With HSE12, we obtain for Au2 Co1 Ni2 [I4mm] (constrained to the CoPd$_{2}$Ni$_{2}$ lattice) a magnetic moment of 0.79 μ_B/atom.
With PET-OMat-S (machine-learned potential), we obtain for Mo3 Nb1 Ta2 [I4/mmm] (I4/mmm configuration, 56% heteroatomic pairs) a formation energy from the elements of -0.15 eV/atom.
Calculations on Fe2 P4 Rh1 Ru1 [Pm] with MACE-MPA-0 (machine-learned potential) yield a wavenumber of the lowest-lying optical phonon at the Brillouin zone centre (negative if imaginary) of 89.45 1/cm.
Calculations on Bi1 Sb1 Sc2 Ti2 [I4mm] with r²SCAN-L yield an atomic volume of 21.5 Å^3/atom.